First-principles data

* Ge1 Ir2 La1 P1 [P4/nmm, tetragonal]: r²SCAN+SOC calculated band gap 0.00 eV